First-principles data

| Formula | Case | Method | Remark | Activation barrier relative to the adsorbed reactant [eV] |
|---|---|---|---|---|
| the reaction SiF3* → SiF2* + F* on Mo(321) | - | optB88-vdW//rev-vdW-DF2 | the same calculation in rev-vdW-DF2 missed its lab check | 0.23 |
| reaction C2* → 2 C* on Ru(0001) precovered with 11.8 F per nm² | simulation cell of 1.02 nm² in the surface plane | r2SCAN+rVV10//rev-vdW-DF2 | the same calculation in rev-vdW-DF2 missed its lab check on clean surfaces' barriers; the layer rearranges into a higher form than its reference, and a lower one may exist; the barrier may be too high, as the path starts above the reactants' lowest state | 1.94 |
| the reaction BHCl* → BCl* + H* on Rh(111) | - | r2SCAN+rVV10//rev-vdW-DF2 | the same calculation in rev-vdW-DF2 missed its lab check; the saddle is mainly another motion than the bond's breaking; the slab's lower magnetic state isn't used | 0.02 |